{"compound": "rutile SnO2", "space_group": "P42/mnm", "system": "Al on Sn's site, in its lowest form at each charge", "method": "HSEsol", "remark": "the supercell may bias an open shell's anisotropy; not checked against measurements", "dE_f/dε for biaxial strain in the (001) plane, tension positive, q = 0 [meV/%]": 82, "∂E_form/∂ε for [100] uniaxial loading with free lateral relaxation, tensile strain positive, charge 0 [meV/%]": 16}
{"compound": "β-Si₃N₄", "system": "rhenium-for-silicon substitution, in its lowest form at each charge", "method": "HSE", "remark": "the supercell may bias an open shell's anisotropy; not checked against measurements", "biaxial strain coefficient of the formation energy ((001) plane, tensile strain positive) in charge state +1, Fermi energy at the valence-band maximum [meV/%]": -131, "minimum ∂E_form/∂ε over orientations, uniaxial tension along [100] with lateral relaxation, charge state +1, Fermi level at Ev [meV/%]": -103, "formation energy change per unit tensile strain under [100] uniaxial stress, highest value over orientations, q = +1, EF at the valence band maximum [meV/%]": 21}
{"compound": "θ-Al2O3", "space_group": "C2/m", "system": "vacancy of Al next to interstitial H, in its lowest form at each charge", "method": "DD-r2SCAN", "remark": "the supercell may bias an open shell's anisotropy; not checked against measurements", "dE_f/dε for biaxial strain in the (001) plane, tension positive, q = 0 [meV/%]": 99, "∂E_form/∂ε for [100] uniaxial loading with free lateral relaxation, tensile strain positive, charge 0 [meV/%]": -27}
{"compound": "Si2N2O", "space_group": "Cmc21", "system": "B on Si's site, in its lowest form at each charge", "method": "HSE", "remark": "the supercell may bias an open shell's anisotropy; not checked against measurements", "dE_f/dε for biaxial strain in the (001) plane, tension positive, q = 0 [meV/%]": 155, "∂E_form/∂ε for [100] uniaxial loading with free lateral relaxation, tensile strain positive, charge 0 [meV/%]": 60}
{"compound": "β-Ga₂O₃", "space_group": "C2/m, no. 12", "system": "rhenium-for-gallium substitution, in its lowest form at each charge", "method": "HSE", "remark": "the supercell may bias an open shell's anisotropy; not checked against measurements", "biaxial strain coefficient of the formation energy ((001) plane, tensile strain positive) in charge state +2, Fermi energy at the valence-band maximum [meV/%]": -61, "∂E_form/∂ε for [100] uniaxial loading with free lateral relaxation, tensile strain positive, charge +2, Fermi energy at the VBM [meV/%]": 12}
{"compound": "ZrSiO4", "space_group": "I41/amd", "system": "vacancy of O next to a vacancy of Si, in its lowest form at each charge", "method": "HSE", "remark": "the supercell may bias an open shell's anisotropy; not checked against measurements", "biaxial strain coefficient of the formation energy ((001) plane, tensile strain positive) in charge state -3, Fermi energy at the valence-band maximum [meV/%]": -99, "minimum ∂E_form/∂ε over orientations, uniaxial tension along [100] with lateral relaxation, charge state -3, Fermi level at Ev [meV/%]": -54, "formation energy change per unit tensile strain under [100] uniaxial stress, highest value over orientations, q = -3, EF at the valence band maximum [meV/%]": -40}
{"compound": "ferroelectric orthorhombic HfO₂", "system": "complex of a fluorine-for-oxygen substitution and a titanium-for-hafnium substitution, in its lowest form at each charge", "method": "HSE", "remark": "the supercell may bias an open shell's anisotropy; not checked against measurements", "dE_f/dε for biaxial strain in the (001) plane, tension positive, q = 0 [meV/%]": 34, "∂E_form/∂ε for [100] uniaxial loading with free lateral relaxation, tensile strain positive, charge 0 [meV/%]": 11}
{"compound": "ZnGaInO₄", "space_group": "P2/m, no. 10", "system": "complex of a tungsten-for-indium substitution and an interstitial fluorine atom, with its cations ordered, in its lowest form at each charge", "method": "HSE", "remark": "the supercell may bias an open shell's anisotropy; not checked against measurements", "biaxial strain coefficient of the formation energy ((001) plane, tensile strain positive) in charge state +1, Fermi energy at the valence-band maximum [meV/%]": 25, "∂E_form/∂ε for [100] uniaxial loading with free lateral relaxation, tensile strain positive, charge +1, Fermi energy at the VBM [meV/%]": -9}
{"compound": "bixbyite In₂O₃", "space_group": "Ia3̄, no. 206", "system": "nitrogen-for-oxygen substitution, in its lowest form at each charge", "method": "r²SCAN", "remark": "the supercell may bias an open shell's anisotropy; not checked against measurements", "min. slope of formation energy vs. (001) biaxial tensile strain across orientational variants of the defect, q = +2, EF = VBM [meV/%]": -117, "biaxial strain coefficient of the defect formation energy ((001) plane, tensile positive), highest value over all orientations, charge state +2, Fermi energy at the valence-band edge [meV/%]": -10, "minimum ∂E_form/∂ε over orientations, uniaxial tension along [110] with lateral relaxation, charge state +2, Fermi level at Ev [meV/%]": -48, "formation energy change per unit tensile strain under [110] uniaxial stress, highest value over orientations, q = +2, EF at the valence band maximum [meV/%]": 34}
{"compound": "rutile GeO₂", "system": "germanium monovacancy, in its lowest form at each charge", "method": "r²SCAN", "remark": "the same atoms are lower as another defect; a doubtful state; the supercell may bias an open shell's anisotropy; not checked against measurements", "dE_f/dε for biaxial strain in the (001) plane, tension positive, q = 0 [meV/%]": -262, "∂E_form/∂ε for [100] uniaxial loading with free lateral relaxation, tensile strain positive, charge 0 [meV/%]": -69}
{"compound": "B1 MgO", "system": "silver-for-magnesium substitution, in its lowest form at each charge", "method": "r²SCAN", "remark": "the supercell may bias an open shell's anisotropy; not checked against measurements", "lowest (most negative or least positive) strain derivative of the formation energy among defect orientations, (001) biaxial tension, q = 0 [meV/%]": -152, "largest (most positive or least negative) strain derivative of the formation energy among defect orientations, (001) biaxial tension, q = 0 [meV/%]": -41, "strain sensitivity of the defect formation energy under [110] uniaxial tensile stress, signed minimum over orientations (q = 0) [meV/%]": -72, "maximum ∂E_form/∂ε over orientations, uniaxial tension along [110] with lateral relaxation, charge state 0 [meV/%]": -20}
{"compound": "m-ZrO₂", "system": "native zirconium interstitial, in its lowest form at each charge", "method": "r²SCAN", "remark": "the supercell may bias an open shell's anisotropy; not checked against measurements", "biaxial strain coefficient of the formation energy ((001) plane, tensile strain positive) in charge state +3, Fermi energy at the valence-band maximum [meV/%]": -196, "∂E_form/∂ε for [100] uniaxial loading with free lateral relaxation, tensile strain positive, charge +3, Fermi energy at the VBM [meV/%]": -28}
{"compound": "hexagonal La₂O₃", "system": "manganese-for-lanthanum substitution, in its lowest form at each charge", "method": "r²SCAN", "remark": "the supercell may bias an open shell's anisotropy; not checked against measurements", "biaxial strain coefficient of the formation energy ((001) plane, tensile strain positive) in charge state -1, Fermi energy at the valence-band maximum [meV/%]": 68, "minimum ∂E_form/∂ε over orientations, uniaxial tension along [100] with lateral relaxation, charge state -1, Fermi level at Ev [meV/%]": 13, "formation energy change per unit tensile strain under [100] uniaxial stress, highest value over orientations, q = -1, EF at the valence band maximum [meV/%]": 13}
{"compound": "ZrHfO₄", "space_group": "Pc, no. 7", "system": "fluorine-for-oxygen substitution, an ordered alloy, in its lowest form at each charge", "method": "r²SCAN", "remark": "the supercell may bias an open shell's anisotropy; not checked against measurements", "dE_f/dε for biaxial strain in the (001) plane, tension positive, q = 0 [meV/%]": -17, "∂E_form/∂ε for [100] uniaxial loading with free lateral relaxation, tensile strain positive, charge 0 [meV/%]": 4}
{"compound": "alpha-quartz SiO₂", "space_group": "P3₂21, no. 154", "system": "nitrogen-for-oxygen substitution, in its lowest form at each charge", "method": "r²SCAN", "remark": "the supercell may bias an open shell's anisotropy; not checked against measurements", "dE_f/dε for biaxial strain in the (001) plane, tension positive, q = 0 [meV/%]": -14, "strain sensitivity of the defect formation energy under [100] uniaxial tensile stress, signed minimum over orientations (q = 0) [meV/%]": -17, "maximum ∂E_form/∂ε over orientations, uniaxial tension along [100] with lateral relaxation, charge state 0 [meV/%]": 4}
{"compound": "zircon-type HfSiO₄", "system": "oxygen–silicon divacancy, in its lowest form at each charge", "method": "r²SCAN", "remark": "the supercell may bias an open shell's anisotropy; not checked against measurements", "biaxial strain coefficient of the formation energy ((001) plane, tensile strain positive) in charge state -3, Fermi energy at the valence-band maximum [meV/%]": -86, "minimum ∂E_form/∂ε over orientations, uniaxial tension along [100] with lateral relaxation, charge state -3, Fermi level at Ev [meV/%]": -41, "formation energy change per unit tensile strain under [100] uniaxial stress, highest value over orientations, q = -3, EF at the valence band maximum [meV/%]": -40}